With r²SCAN+U, we obtain for ζ-vanadium pentoxide (species: Si) an energy given off on taking up solid Si of 6.85 eV per Si atom and a mass that the first step takes up as Si of 5.4 %.